DFT results

NbTaY2Se8 in #5
functional: DFT-PBEsol
E_f: -1.1 eV/atom

AuRhMg2 in #123
functional: DFT-HSE06
remark: doubtful: it includes the strain energy of another functional's geometry
E_f: -0.7 eV/atom